Computed values

crystal & symmetry & theory & remark & result & experiment \\
\hline
Cs2Se3S2 & P212121 & r2SCAN+rVV10 & - & volume 33.5 Å³ per atom & - \\
CsKCl2F2 & I4mm & r2SCAN & without LO-TO splitting & top optical phonon 416 cm⁻¹ & - \\
Ba1 Ge1 H1 Tl1 & P3m1, trigonal & PBEsol & - & energy of formation -0.38 eV per atom & - \\
RaAgO2 & Cmcm & r2SCAN+rVV10 & - & density 8.00 g/cm³; energy above competing phases 50 meV/atom; cohesive energy 4.15 eV/atom; states at Fermi level 0.16 per eV per atom & - \\
lead bismuth oxybromide (PbBiO$_2$Br) & Cmcm, orthorhombic & HSE06 & - & net moment 0.00 μB per atom & - \\
Hg2 I1 In1 Se3 & P2$_1$, monoclinic & r2SCAN+rVV10 & - & net moment 0.00 μB per atom & - \\
tantalum carbide (TaC) & P6$_3$/mmc, hexagonal & r2SCAN & - & density 14.45 g/cm³; energy above competing phases 114 meV/atom; cohesive energy 8.36 eV/atom; states at Fermi level 0.30 per eV per atom & TaC (NaCl type, Fm-3m): density = 14.5 g/cm³ (X-ray density); TaC (cubic, Fm-3m): cohesive energy = 8.51 eV per atom (atomization energy from thermochemical data at 298 K) \\
Hf2Ta5Ga & P4/mmm & isotropic Eliashberg theory in PBEsol & - & superconducting temperature by isotropic Eliashberg theory 7.6 K & - \\
Cl1 Rh1 Se1 & P6$_3$mc, hexagonal & r2SCAN+rVV10 & - & hole mass in the heaviest direction 3.16 mₑ; holes' distance to the next band at their edge 0.25 eV; electrons' least distance to the next band, among the states near their edge 0.16 eV; holes' least distance to the next band, among the states near their edge 0.00 eV; mean mass of the heavier carrier 2.22 mₑ & - \\
Be2 Pd1 Ru1 & Fm-3m, cubic & r2SCAN & - & energy of formation -0.37 eV per atom & - \\
C1 Ca1 Ga1 Sc2 & P4/mmm, tetragonal & r2SCAN & - & density 3.52 g/cm³; energy above competing phases 194 meV/atom; cohesive energy 4.56 eV/atom; states at Fermi level 0.77 per eV per atom & - \\
Na2LiSb & P63/mmc & DD-r2SCANH with spin-orbit coupling & - & theoretical band gap 1.64 eV & - \\
As2 Mo1 Te2 & P3m1, trigonal & HSE06 & - & theoretical least direct gap 1.42 eV & - \\
Nb1 Ni1 P1 & Pnma, orthorhombic & r2SCAN & - & mean absorption of a small sphere in water from 700 to 1350 nm 5.0 μm² per μm³; mean absorption of a small sphere in water from 400 to 700 nm 11.5 μm² per μm³ & - \\
Cs2NaBiCl6 & P-3m1 & r2SCAN, of the electrons alone & - & birefringence 0.009; refractive index 1.723 & - \\
In1 Mo3 Te3 & P6$_3$/m, hexagonal & r2SCAN+rVV10 & - & net moment 0.00 μB per atom & - \\